First-principles data

Q: What does PBEsol at r2SCAN's lattice give for a defect pair of a Mg substitutional on Hf and a Si substitutional on Hf in ferroelectric orthorhombic hafnium oxide (charge -3, C1 symmetry, local vibrational mode: the 2nd highest of 2, mainly a stretch of O-Si) (remark: its lab check passed, but had no case like this; may lie within the host's longitudinal optical band)?
A: The harm. freq. is 773 cm⁻¹.

Q: What does PBE0-D3(BJ) on r2SCAN+rVV10 geometries give for the reaction Si-O + CH3OH → Si-OCH3 + H-O of one molecule with one Si-O bond in hydrogen-free silicon oxycarbide glass with 9 atomic percent carbon (simulated as Si42C10O64) (attack on Si bonded to 3 O and 1 C, cleaving one typical 1.67 Å bond to O that bridges 2 Si at 131°) (remark: barely checked against measurements; the glass is a bond-switching model; probably about 0.2 eV too low, to judge by coupled cluster on molecules)?
A: The ΔE‡ (relative to the separated gas molecule and glass) is 1.82 eV.

Q: What does LAK on r2SCAN+rVV10 geometries give for fluorine-doped 2H-MoTe2 (P63/mmc) at a doping level of 2.6×10²⁰ atoms/cm³ (1% Te-site substitution) (bulk van der Waals crystal, ordered neutral dopants, lattice fixed at undoped-host r2SCAN+rVV10 values, m (Cs) site, without spin-orbit coupling) (remark: not checked against measurements; another form is close in energy, and other methods may prefer it)?
A: The magnetic moment per impurity atom is 1 Bohr magnetons, the magnetisation projected onto the F atom is 0.04 Bohr magnetons and the spin moment on the atoms adjacent to F is 1.12 Bohr magnetons.

Task: estimate the r2SCAN meta-GGA result for a defect pair of B on the N site and a H interstitial defect in h-boron nitride (at the measured lattice, charge 0, Cs symmetry, local vibrational mode: the only one, mainly a stretch of B-H).
Answer: H→D isotope shift of the defect's harmonic vibrational frequency -610.1 cm⁻¹, harmonic frequency ratio r = ω(H)/ω(D) for deuterium substitution of the defect's hydrogen 1.350 and ¹¹B→¹⁰B isotope shift of the harmonic frequency for the defect's B atom 9.0 cm⁻¹